Simulation summary

Crystal & Symmetry & Functional & Remark & Formation energy referenced to the P3m1 phases of BaMgAsH and BaMgPH [meV atom⁻¹] \\
\hline
AsBa2H2Mg2P & P31m, No. 157 & vdW-DF-cx & doubtful: it includes the strain energy of another functional's geometry & 0.784 \\